At the transition-state theory on r2SCAN+rVV10 level, the reaction O-H* + SiI4 → O-SiI3* + HI (first ligand exchange) on α-cristobalite SiO2(101) with 4.9 single silanols per nm² (1.63 nm² cell) (remark: this method missed its lab check on barriers) shows a log_10 r for barrier crossing from the gas phase (r in s⁻¹ per unoccupied site, p = 1 Torr, T = 100 °C) of -7.9, a log_10 r for barrier crossing from the gas phase (r in s⁻¹ per unoccupied site, p = 1 Torr, T = 200 °C) of -6.4, a log_10 r for barrier crossing from the gas phase (r in s⁻¹ per unoccupied site, p = 1 Torr, T = 300 °C) of -5.4, a log_10 r for barrier crossing from the gas phase (r in s⁻¹ per unoccupied site, p = 1 Torr, T = 400 °C) of -4.7, a base-10 logarithm of the forward reaction rate constant (s⁻¹) from the adsorbed complex at 100 °C of -2.7 and a base-10 logarithm of the forward reaction rate constant (s⁻¹) from the adsorbed complex at 200 °C of 0.4.